Simulation summary

compound	space group	method	result
Hg3AsS4Br	P63mc	DD-r2SCANH with spin-orbit coupling	DD-r2SCANH minimum direct gap minus fundamental gap 0.23 eV
As4CaNaNi4	#129	r2SCAN+rVV10	volume 16.0 Å^3/atom
Rb2MoF6	I4/mmm	r2SCAN+U	ρ 3.87 g cm⁻³; E_compound − E_competing phases 29 meV per atom
K2BeS2	Ibam	AFQMC on cohesion (against r2SCAN)	ΔE_coh (AFQMC − DFT) 0.00 eV atom⁻¹
F4LiOV	#2	r²SCAN	ρ 3.05 g cm⁻³; E_compound − E_competing phases 82 meV per atom; cohesive energy per atom 4.72 eV atom⁻¹
Cl5Na4Tl	#12	r2SCAN+rVV10	volume 23.8 Å^3/atom
NSCl3	P21/m	rev-vdW-DF2	magnetic moment per atom 0.00 Bohr magnetons per atom
CCoGd	#131	r²SCAN	ρ 8.06 g cm⁻³; E_compound − E_competing phases -11 meV per atom; cohesive energy per atom 5.74 eV atom⁻¹; total DOS at the Fermi energy 0.49 per eV per atom